DFT results

Calculations on TlGaSeTe in P-3m1 with r²SCAN+D3(BJ) yield an average DOS within approximately ±0.2 eV of the Fermi level of 0.052 states/eV per atom.
Calculations on Cu3Se2 in P-421m with PBEsol yield an average DOS within approximately ±0.2 eV of the Fermi level of 0.827 states/eV per atom.
Calculations on Ti$_{2}$AlN MAX phase (-1% biaxial strain parallel to (10-10)) with r²SCAN yield an average DOS within approximately ±0.2 eV of the Fermi level of 0.439 states/eV per atom.
Calculations on InBAsSb in Pmm2 with AM05 yield an average DOS within approximately ±0.2 eV of the Fermi level of 0.461 states/eV per atom and a ⟨v$_{F}$⟩ of 6.820 10⁵ m/s.
With LDA, we obtain for ScVGe$_{4}$ in F222 (+0.5% biaxial strain parallel to (010)) an average DOS within approximately ±0.2 eV of the Fermi level of 0.464 states/eV per atom.
With PBE, we obtain for alpha-Ti in P6$_{3}$/mmc (+2.4% biaxial strain parallel to (0001)) an average DOS within approximately ±0.2 eV of the Fermi level of 1.123 states/eV per atom, a ⟨v$_{F}$⟩ of 2.634 10⁵ m/s, a strain-induced change in total energy of 11.68 meV atom⁻¹ and a direction-averaged in-plane stress σ$_{ip}$ (positive for tension) of 4.291 GPa.
With optB88-vdW, we obtain for B2 TiRu in Pm-3m an average DOS within approximately ±0.2 eV of the Fermi level of 0.282 states/eV per atom, a ⟨v$_{F}$⟩ of 6.422 10⁵ m/s, a Hill shear modulus of 106.4 GPa, an isotropic Young's modulus in the Voigt–Reuss–Hill (VRH) scheme of 275.0 GPa, an elastic constant C$_{11}$ of 418.6 GPa and an elastic constant C$_{12}$ of 121.4 GPa.
With PBEsol, we obtain for Sn$_{3}$Si$_{7}$ in R3m an average DOS within approximately ±0.2 eV of the Fermi level of 0.071 states/eV per atom.
Calculations on HfWSe$_{8}$ in P422 with RPBE yield an average DOS within approximately ±0.2 eV of the Fermi level of 0.311 states/eV per atom.
Calculations on Zr4CN3 in R-3m with PBE yield an average DOS within approximately ±0.2 eV of the Fermi level of 0.297 states/eV per atom.
Calculations on orthorhombic PtSi in Pnma (-1.5% biaxial strain parallel to (010)) with r²SCAN yield an average DOS within approximately ±0.2 eV of the Fermi level of 0.212 states/eV per atom, a strain-induced change in total energy of 5.261 meV atom⁻¹ and a direction-averaged in-plane stress σ$_{ip}$ (positive for tension) of -4.021 GPa.
With SCAN, we obtain for TaNbAsP in Imm2 (-2.4% biaxial strain parallel to (010)) an average DOS within approximately ±0.2 eV of the Fermi level of 0.147 states/eV per atom, a strain-induced change in total energy of 17.46 meV atom⁻¹ and a direction-averaged in-plane stress σ$_{ip}$ (positive for tension) of -7.254 GPa.
Calculations on CuZnO2 in Cm (at 12 GPa) with PBEsol yield an average DOS within approximately ±0.2 eV of the Fermi level of 0.688 states/eV per atom.
With TPSS, we obtain for Fe in Fm-3m (remark: doubtful) an average DOS within approximately ±0.2 eV of the Fermi level of 1.646 states/eV per atom, a ⟨v$_{F}$⟩ of 3.712 10⁵ m/s, a Hill shear modulus of 190.2 GPa, an isotropic Young's modulus in the Voigt–Reuss–Hill (VRH) scheme of 475.0 GPa, an elastic constant C$_{11}$ of 463.4 GPa and an elastic constant C$_{12}$ of 241.5 GPa. Measurements on Fe (Im-3m) find a shear modulus of 81.6 GPa (293 K). Measurements on Fe (bcc, Im-3m) find a Young's modulus of 200 GPa (298 K).
Calculations on C40 TaSi$_{2}$ in P6$_{2}$22 with PBE yield an average DOS within approximately ±0.2 eV of the Fermi level of 0.364 states/eV per atom.
Calculations on Ru$_{7}$Pt in Im-3m with LDA (VWN) (remark: doubtful) yield an average DOS within approximately ±0.2 eV of the Fermi level of 2.117 states/eV per atom.
Calculations on NiAs-type CrTe with r²SCAN yield an average DOS within approximately ±0.2 eV of the Fermi level of 0.353 states/eV per atom, a spin polarization P close to the Fermi level of 95.69 % and a highest spin magnetic moment among all atomic sites of 3.841 μB. As measured, it has an ordered moment of 2.45 μB (NiAs type, for Cr).
Calculations on CoNiSi$_{4}$ in R-3m (-2% biaxial strain parallel to (0001)) with LDA (VWN) yield an average DOS within approximately ±0.2 eV of the Fermi level of 0.176 states/eV per atom.
Calculations on MgCu2-type ScFe$_{2}$ with PBEsol yield an average DOS within approximately ±0.2 eV of the Fermi level of 0.716 states/eV per atom, a spin polarization P close to the Fermi level of 16.92 % and a highest spin magnetic moment among all atomic sites of 1.560 μB.
Calculations on Ba$_{2}$TiTaO$_{6}$ in P4/mmm (under biaxial strain of -3% in the (110) plane, other dimensions fixed) with PBEsol yield an average DOS within approximately ±0.2 eV of the Fermi level of 0.197 states/eV per atom and a direction-averaged in-plane stress σ$_{ip}$ (positive for tension) of -15.94 GPa.
With PW91, we obtain for NbRuB in P-62m (-1.5% [11-20] uniaxial strain) an average DOS within approximately ±0.2 eV of the Fermi level of 0.636 states/eV per atom.
Calculations on AuO$_{2}$ in Fmmm with rev-vdW-DF2 yield an average DOS within approximately ±0.2 eV of the Fermi level of 0.798 states/eV per atom and a ⟨v$_{F}$⟩ of 2.386 10⁵ m/s.
Calculations on L12 Pt$_{3}$Ga in Pm-3m (+4.5% [001] uniaxial strain, lateral dimensions fixed) with PBEsol+SOC yield an average DOS within approximately ±0.2 eV of the Fermi level of 0.688 states/eV per atom and a ⟨v$_{F}$⟩ of 3.066 10⁵ m/s.
Calculations on NbMo in Cmmm with PBEsol yield an average DOS within approximately ±0.2 eV of the Fermi level of 0.615 states/eV per atom and a ⟨v$_{F}$⟩ of 7.810 10⁵ m/s.